Crystal & Case & Functional & Remark & Bader charge of the molecule [e] & Longest bond length in the molecule [Å] & Largest displacement of an atom of the glass [Å] & Strain energy of the glass [eV] \\
\hline
amorphous SiO2 of ordinary density, built by bond switching & one CH4 molecule, at one cell's bottleneck, in a ring of 7 Si and 7 O atoms, centred 2.29 Å from the nearest atom of the undisturbed glass, closest contact H to O 2.18 Å, at the transition state & r2SCAN+rVV10 & the glass is a bond-switching model & 0.01 & 1.090 & 0.41 & 0.46 \\